crystal & system & functional & remark & result \\
\hline
amorphous InGaZnO₄ (a-InGaZnO₄) & In atom (bonded to 5 O at 2.06 to 2.17 Å), quenched, defect-free, sample ID 4 & HSE06 on r2SCAN geometries & such values missed their lab check, which had only other elements; a learned potential made the glass & quadrupole coupling C_Q of ¹¹⁵In -135 MHz \\
α-quartz SiO₂(0001) (9.7 geminal silanols per nm²) with adsorbed CF₃COOH & undissociated, 0.70 molecules/nm² & HSE06-D3//r2SCAN+rVV10 & the same calculation in r2SCAN+rVV10 missed its lab check & adsorption energy (negative if bound) -0.58 eV \\